formula; space group; functional; surface energy [J/m²]
(0 1 1)-oriented KHo₂CuSe₄ surface; Cmcm, no. 63; r2SCAN+rVV10; 0.7